Simulation summary

The reaction [C2H5O]* + Hf(NMe2)4 → NMe2* + [C2H5O]Hf(NMe2)3 (Hf(NMe2)4 = tetrakis(dimethylamido)hafnium) at a full inhibitor layer of ethanol (bound by EtOH + OH* → C2H5O* + H2O; 5.7 per nm²) on wurtzite-type CoO(0001) surface with a bridging OH coverage of 5.7 nm⁻² (model of the native oxide of Co) (1.40 nm² supercell) was studied in r2SCAN+rVV10 (remark: an unconfirmed saddle), where its transition-state Bader charge of the reacting Co atom equals 1.23 e, its transition-state Bader charge of the reacting O atom equals -1.17 e, its transition-state Bader charge of the reacting Hf atom equals 2.42 e and its transition-state Bader charge of the reacting N atom equals -1.24 e.
Within r2SCAN+rVV10, the reaction Co(CO)2* + H2 → Co(CO)(H2)* + CO on TiN(111), with a full layer of O in the places of the next N, and H on one O in three, carrying the product of O-H* + CoCp(CO)2 → O-Co(CO)2* + CpH (0.93 nm² supercell) (remark: the precursor's own reaction is doubtful) is found to have a transition-state Bader charge of the reacting Co atom of 0.83 e and a transition-state Bader charge of the reacting C atom of 1.13 e.